compound & case & method & remark & (+1/-1) charge transition level above the VBM of amorphous ZrO$_2$ [eV] \\
\hline
near-interfacial H_i defect in an a-ZrO$_2$/a-Al$_2$O$_3$ stack & z = 2.7 Å into a-Al$_2$O$_3$ (z = 0 at interface 1), nearest bonded atoms 1 O at q = +1 and 1 Al at q = -1 & r²SCAN & one site in one model; the same calculation in HSE06 missed its lab check & 3.37 \\